First-principles data

Compound; Space group; System; Theory; Remark; Result
corundum (Al2O3); -; substitutional zirconium on the aluminum site adjacent to substitutional lanthanum on the aluminum site (Zr_Al–La_Al), in its lowest form at each charge; HSE06; not checked against measurements; "trace of the relaxation volume tensor for q = -1, EF at the VBM 33.8 Å³; V_rel (q = -1, EF = CBM) 25.6 Å³"
monoclinic HfO2; P21/c; C on O's site next to La on Hf's site, in its lowest form at each charge; DD-r2SCAN; not checked against measurements; "trace of the relaxation volume tensor for q = -1, EF at the VBM 17.8 Å³; V_rel (q = -1, EF = CBM) 16.5 Å³; slope of defect formation energy vs. (001) biaxial tensile strain, charge state -1, Fermi level at VBM -303 meV/%; formation energy strain slope, uniaxial tension ∥ [100], q = -1, EF − E_VBM = 0 -80 meV/%"
bixbyite In2O3; Ia-3; Ga on In's site next to Ga on In's site, in its lowest form at each charge; DD-r2SCAN; not checked against measurements; "trace of the relaxation volume tensor for q = +1, EF at the VBM -13.4 Å³; V_rel (q = +1, EF = CBM) -7.7 Å³"
wurtzite GaN; -; substitutional iron on the gallium site adjacent to substitutional beryllium on the gallium site (Fe_Ga–Be_Ga), in its lowest form at each charge; r2SCAN; not checked against measurements; "trace of the relaxation volume tensor for q = +1, EF at the VBM -6.1 Å³; V_rel (q = +1, EF = CBM) -0.4 Å³; slope of defect formation energy vs. (001) biaxial tensile strain, charge state +1, Fermi level at VBM 122 meV/%; rate of change of the formation energy with uniaxial-stress tensile strain along [100], q = +1, Fermi energy at the valence band edge, lowest value over orientations 1 meV/%; formation energy change per unit tensile strain under [100] uniaxial stress, highest value over orientations, q = +1, EF at the valence band maximum 61 meV/%"